Calculated properties

1. Si(110), with one H on each top Si atom, etch step (*Si)(*SiH)2Si(OH) + H2O(g) → (*SiH)2Si(OH)2 + *SiH (H2O breaking the Si-Si back bond), 1.25 nm² cell: RPBE//r²SCAN+rVV10 (remark: r2SCAN+rVV10 missed its lab check on barriers) activation energy from the adsorbed state 1.63 eV, energy of the transition state with respect to the infinitely separated reactants 1.48 eV, reverse activation barrier 1.64 eV
2. α-quartz SiO2(0001) with 9.7 F per nm², etch step (*O)2SiF2 + ClF3(g) → (*O)SiF3 + *OClF2 (ClF3 breaking the Si-O back bond), 1.44 nm² cell: ωB97M-V//r²SCAN+rVV10 (remark: r2SCAN+rVV10 missed its lab check on barriers; a lower path may exist) activation energy from the adsorbed state 1.42 eV, ETS − E_separated reactants 1.15 eV, overall barrier (largest rise from any state to a later one) 1.42 eV
3. Ge(100)-(2×1), with one F on each dimer atom, etch step (*Ge)2(*GeF)GeF + HF(g) → (*Ge)2GeF2 + *GeHF (HF breaking the Ge-Ge dimer bond), 1.28 nm² cell: HSE06-D3(BJ)//r²SCAN+rVV10 with a ωB97M-V cluster correction (remark: r2SCAN+rVV10 missed its lab check on barriers) activation energy from the adsorbed state 1.34 eV, energy of the transition state with respect to the infinitely separated reactants 0.93 eV, reverse activation barrier 1.86 eV
4. AlN(10-10), with one F on each top Al and one H on each top N, etch step *NH + HBr(g) → Br (on 1 Al) + *NH-H (HBr splitting its H-Br bond), 0.93 nm² cell: r²SCAN+rVV10 (remark: not checked against measurements) activation energy from the adsorbed state 2.26 eV, energy of the transition state with respect to the infinitely separated reactants 1.83 eV, reverse activation barrier 0.19 eV, overall energy barrier (largest rise from any state to a later one) 2.26 eV
5. amorphous Al2O3 with 7.2 OH/nm², reaction [C6H6N]* + Mo(PhEt)2 → [C6H6N]Mo(PhEt)* + PhEt (Mo(PhEt)2 = bis(ethylbenzene)molybdenum) at a full inhibitor layer of aniline (bound by aniline + OH* → C6H6N* + H2O; 4.5 per nm²), 1.11 nm² cell: r²SCAN+rVV10 (remark: not checked against measurements; crowded by its periodic images; from a constrained structure, not a true saddle; one patch of a glass that a learned potential made; the slab has a lower form) activation barrier from the adsorbed state 4.34 eV
6. bare TiN(100), reaction SiH3(NSi2H6) → SiH3* + NSi2H6*, 1.16 nm² cell: rev-vdW-DF2//r²SCAN+rVV10 (remark: r2SCAN+rVV10 missed its lab check on barriers; from a constrained structure, not a true saddle) activation barrier from the adsorbed state 0.03 eV, energy of the transition state with respect to the separated reactants -1.52 eV
7. aminated monoclinic HfO2(001), with 3.8 bridging NH2 and 3.8 bridging OH per nm², etch step *Hf + *NH2 + HCl(g) → *Hf-Cl + NH3(g) (HCl turning NH2 into NH3), 1.06 nm² cell: r²SCAN+rVV10 (remark: not checked against measurements; no saddle was found; the barrier from the intact adsorbed state is unknown; the surface is metastable, as it has a lower form) energy barrier from the start of the reaction path 0.00 eV
8. Si32C16O48H32 model of organosilicate glass (SiCOH) in which one bridge in four is CH2, reaction Si-O + NH3 → Si-NH2 + H-O of one molecule with one Si-O bond, at the bond with the lowest transition state found: r²SCAN on r²SCAN+rVV10 geometries (remark: barely checked against measurements; the glass is a bond-switching model; probably about 0.2 eV too low, to judge by coupled cluster on molecules) ΔE‡ relative to the molecule's lowest minimum beside the bond 1.40 eV
9. (100)-(2×1) Si0.5Ge0.5 with one H on each dimer atom, etch step (*Ge)2SiF2 + HF(g) → (*Ge)SiF3 + *GeH (HF breaking the Si-Ge back bond; once the site has reacted with 1 HF), at a site where one Si atom starts bonded to F at 1.60, F at 1.60, Ge at 2.37, Ge at 2.37 Å, 1.22 nm² cell: ωB97M-V//r²SCAN+rVV10 with a CCSD(T) cluster correction (remark: r2SCAN+rVV10 missed its lab check on barriers; a lower path may exist; one random arrangement of the alloy) activation energy from the adsorbed state 1.77 eV, ETS − E_separated reactants 1.52 eV, reverse activation barrier, Ea,rev 2.63 eV
10. amorphous Si3N4 with 4.3 NH2 and 4.3 NH per nm², carrying the product of Ru(dmbd)(CO)3 → Ru(dmbd)(CO)2* + CO, reaction Ru(dmbd)(CO)2* + H2 → Ru(dmbd)(CO)(H2)* + CO (with the co-reactant's H-H bond parted), 1.16 nm² cell: ωB97M-V//r²SCAN+rVV10 (remark: not checked against measurements; its edge-sharing tetrahedra may be unusually reactive; one patch of a glass that a learned potential made; the ligand could probably leave far faster unaided; the slab has a lower form) activation barrier from the adsorbed state 1.83 eV, energy of the transition state with respect to the separated reactants 1.74 eV
11. clean Cu(111), reaction HfCl4 → HfCl3* + Cl* at a full inhibitor layer of acetylacetone (enol) (bound by Hacac → C5H7O2* + ½ H2; 2.7 per nm²), less one molecule per cell,, 1.48 nm² cell: r²SCAN+rVV10 (remark: not checked against measurements; its electronic state is in doubt) activation barrier from the adsorbed state 0.96 eV
12. amorphous InGaZnO4 with 6.9 OH/nm², reaction O-Ta(NMe2)4* + H2O → O-Ta(NMe2)3(OH)* + HNMe2 (co-reactant's ligand exchange; following O-H* + Ta(NMe2)5 → O-Ta(NMe2)4* + HNMe2; the grafted Ta is bonded to two O of the surface), 1.16 nm² cell: rev-vdW-DF2//r²SCAN+rVV10 (remark: r2SCAN+rVV10 missed its lab check on barriers; a higher saddle may lie on the way; a lower path may exist; one patch of a glass that a learned potential made; the barrier may be largely the molecule's release from another site) activation energy from the adsorbed state 1.31 eV, ETS − E(separated reactants) 0.55 eV, backward barrier from the adsorbed products 1.41 eV
13. clean W(110), reaction Hthd → thd* + H* (by O-H scission; Hthd = 2,2,6,6-tetramethyl-3,5-heptanedione (enol)), 1.48 nm² cell: rev-vdW-DF2//r²SCAN+rVV10 (remark: r2SCAN+rVV10 missed its lab check on barriers) activation barrier from the adsorbed state 0.92 eV, energy of the transition state with respect to the separated reactants -1.77 eV
14. ScF3(100) slab at its fivefold-coordinated site, ligand transfer F* + BCl3 → Cl* + BFCl2, which hands Cl to a top Sc atom (originally bonded to 5 F), 1.62 nm² cell: RPBE//r²SCAN+rVV10 (remark: r2SCAN+rVV10 missed its lab check on barriers; a higher saddle may lie on the way; a lower path may exist) activation energy from the adsorbed state 0.27 eV, effective barrier including desorption, defined as the largest rise from any state to a later state 0.27 eV
15. otherwise bare β2(2×4)-reconstructed GaAs(001) surface, reaction AsH2* + H* → AsH* + H2(g) (elimination from an adsorbed fragment; the group's H leaves with the other site's H) at a threefold atom at the trench's edge and the dimer atom that it bears (Ga-AsH2 and As-H), 2.55 nm² cell: rev-vdW-DF2//r²SCAN+rVV10 (remark: not checked against measurements) ΔE‡ 1.59 eV